Task: estimate the PET-MAD-S 1.6 (machine-learned potential) result for Cd2SeTe in P-4m2 (+3% biaxial strain in the (001) plane, other dimensions held).
Answer: lowest zone-center optical phonon frequency (negative if imaginary) 43.44 cm-1